Simulation summary

compound	space group	case	theory	remark	formation energy [eV]
monoclinic In4HgSeTe2	P2/m	neutral vacant indium site (Va_{In}) (next to 1 Hg, 2 Se and 3 Te), 32-site supercell, all Δμ = 0 relative to the elemental phases	r2SCAN+SOC	doubtful: it includes the strain energy of another functional's geometry	0.57